Simulation summary

[DFT (LDA)] rhombohedral KLaTe2 (space group R-3m): E_f = -1.50 eV per atom
[r²SCAN+rVV10] hexagonal PdC6 (space group P6/mmm): E_f = 0.28 eV per atom